DFT-PBEsol run on RbCuF6 in R-3 (remark: doubtful) finished: εs = 6